{"compound": "Ba2IrZnO6", "space_group": "#225", "system": "at 6 GPa", "method": "DFT-r2SCAN", "remark": "not the ground state", "net spin moment [Bohr magnetons per atom]": 0.30}
{"compound": "CuAgCoBr4", "space_group": "#82", "method": "LDA+U", "net spin moment [Bohr magnetons per atom]": 0.43}
{"compound": "ErAuCu4", "space_group": "#216", "system": "+2.4% biaxial strain in the (001) plane, other dimensions held", "method": "rMS-RPBEl", "net spin moment [Bohr magnetons per atom]": 0.46}
{"compound": "MnAl4", "space_group": "Im-3m", "system": "on the lattice of MnGa4", "method": "DFT (LDA)", "net spin moment [Bohr magnetons per atom]": 0.00}
{"compound": "La6IrO12", "space_group": "#148", "system": "+2.4% uniaxial strain along [0001]", "method": "AM05", "net spin moment [Bohr magnetons per atom]": 0.16}
{"compound": "MoVS3Se", "space_group": "P3m1", "method": "DFT (LDA)", "net spin moment [Bohr magnetons per atom]": 0.00}
{"compound": "Ba2IrNiO6", "space_group": "#225", "method": "rev-vdW-DF2+SOC", "net spin moment [Bohr magnetons per atom]": 0.43}
{"compound": "Rh2Cu3", "space_group": "#139", "system": "at 16 GPa", "method": "DFT-PBEsol", "remark": "doubtful", "net spin moment [Bohr magnetons per atom]": 0.02}
{"compound": "TiPt2Se4Te2", "space_group": "#164", "method": "DFT-PBEsol", "net spin moment [Bohr magnetons per atom]": 0.01}
{"compound": "Fe2Co", "space_group": "#164", "method": "DFT (LDA)", "net spin moment [Bohr magnetons per atom]": 2.18}
{"compound": "VPdSb", "space_group": "#216", "system": "at 2.5 GPa", "method": "PBEsol+SOC", "net spin moment [Bohr magnetons per atom]": 0.67}
{"compound": "CuAl2-type iron digermanide", "method": "HSEsol", "net spin moment [Bohr magnetons per atom]": 0.68}
{"compound": "FeCuN", "space_group": "#129", "method": "DFT-HSE06", "net spin moment [Bohr magnetons per atom]": 1.44}
{"compound": "full-Heusler TiFe2Ge", "space_group": "#225", "system": "on the lattice of TiFe2Si", "method": "SCAN", "net spin moment [Bohr magnetons per atom]": 0.00}
{"compound": "LaBiFeAlO6", "space_group": "#146", "method": "DFT-PBEsol", "remark": "not the ground state", "net spin moment [Bohr magnetons per atom]": 0.50}
{"compound": "FeBe3", "space_group": "#123", "system": "-1.6% uniaxial strain along [110]", "method": "r²SCAN-L", "remark": "not the ground state; doubtful: it relaxed to a cell whose proportions differ from the given one's by over 8%", "net spin moment [Bohr magnetons per atom]": 0.00}
{"compound": "BaIr", "space_group": "#166", "system": "at 8 GPa", "method": "r²SCAN+D3(BJ)", "remark": "doubtful", "net spin moment [Bohr magnetons per atom]": 0.00}
{"compound": "Mn3CrRu4", "space_group": "#229", "method": "DFT-r2SCAN", "net spin moment [Bohr magnetons per atom]": 1.45}
{"compound": "MnCoF6", "space_group": "#148", "method": "LDA+U", "remark": "not the ground state", "net spin moment [Bohr magnetons per atom]": 0.75}
{"compound": "B2 NiMn", "space_group": "Pm-3m", "method": "r²SCAN+SOC", "net spin moment [Bohr magnetons per atom]": 2.41}
{"compound": "HfMo3S5Te3", "space_group": "P3m1", "method": "rMGGAC", "net spin moment [Bohr magnetons per atom]": 0.05}
{"compound": "α-Sr2VO4", "space_group": "#139", "system": "+0.8% biaxial strain in the (100) plane", "method": "r²SCAN+D3(BJ)-ATM", "net spin moment [Bohr magnetons per atom]": 0.14}
{"compound": "VRhPtZn", "space_group": "#119", "method": "DFT-HSE06", "net spin moment [Bohr magnetons per atom]": 0.35}
{"compound": "MnFeInGa", "space_group": "#47", "system": "-3% biaxial strain in the (010) plane", "method": "optB88-vdW", "net spin moment [Bohr magnetons per atom]": 1.16}